DFT results

short-circuited Mo(110)/Hf$_{0.5}$Zr$_{0.5}$O$_{2}$(001)/Mo(110) capacitor with a polar Pca2_1 film, 8 cation planes thick, ordered alloy, bcc Mo strained to fit the film, abrupt single-domain model, polarization counted from cubic fluorite, with 1 O added for each outermost cation at its top interface, at the top electrode by TASK on r2SCAN+rVV10 geometries (remark: the same calculation in r2SCAN+rVV10 missed its lab check; includes any change in the interface's bonding) -> change in the electron barrier on polarization switching (pointing away from the electrode minus toward it) 0.42 eV